OH-terminated α-cristobalite SiO2(101) bearing 4.9 single Si–OH groups per square nanometer, C atom (in C10H25HfN2O; bonded to 3 H and C; one of 5 alike) of the adsorbed product of the step O-Hf(NEtMe)3* + tBuOH → O-Hf(NEtMe)2(OtBu)* + HNEtMe (earlier: Hf(NEtMe)4 binds at O-H and loses NEtMe as HNEtMe), surface coverage 0.61 nm⁻² by PBEsol ΔSCF on r2SCAN+rVV10 geometries (remark: not checked against measurements; the product may have lower forms) → core-level C 1s binding-energy shift (relative to C bonded to 3 H and C in gaseous tBuOH) -0.58 eV
SiO2/4H-SiC (polar faces, model 3), C atom (bonded to 1 H at 1.10 Å and 3 Si at 1.92 to 1.97 Å; bonded to the added H; 3.8 Å into the 4H-SiC from the interface at the Si face (0001) of 4H-SiC) at interstitial H (charge +1; 4.5 Å into the 4H-SiC from the interface at the Si face (0001) of 4H-SiC) in a stack by HSE06 ΔSCF (remark: atoms' shifts narrowly missed their lab check; one small model of the interface) → ΔBE(C 1s) vs. the interior average of defect-free 4H-SiC 1.62 eV